DFT results

HSE03 predicts that Hf substituting for Sc in ScTaAl4 (F-43m) (1 in 4) has a mean density of states in a window of roughly ±0.4 eV centred on E_F of 0.260 states/eV per atom.

r2SCAN predicts that a neutral Pd-site vacancy in CaGa3Pd2 (P6/mmm) (36-atom cell) has a mean density of states in a window of roughly ±0.4 eV centred on E_F of 0.411 states/eV per atom.

LDA gives CV2 (P-3m1) a mean density of states in a window of roughly ±0.4 eV centred on E_F of 0.675 states/eV per atom.

TM predicts that dizirconium carbide (P-3m1) has a mean density of states in a window of roughly ±0.4 eV centred on E_F of 0.804 states/eV per atom.

r2SCAN gives a substitutional S impurity at the N site (site 3 of 4) in C3N4Nb4Ta3 (P3m1) (8.33% S) a mean density of states in a window of roughly ±0.4 eV centred on E_F of 0.411 states/eV per atom.

PBEsol gives a substitutional Al impurity at the B site in hexagonal niobium diboride (2.78% Al) a mean density of states in a window of roughly ±0.4 eV centred on E_F of 0.338 states/eV per atom.

r2SCAN predicts that AlCoIrPt (P4mm) has a mean density of states in a window of roughly ±0.4 eV centred on E_F of 0.570 states/eV per atom, a spin polarisation of the electronic states near the Fermi level of -45.56 % and a max. atomic spin moment m_s of 2.183 Bohr magnetons.

r2SCAN predicts that a substitutional Pd impurity at the Ta site in B1 tantalum carbide (1 in 16) has a mean density of states in a window of roughly ±0.4 eV centred on E_F of 0.359 states/eV per atom.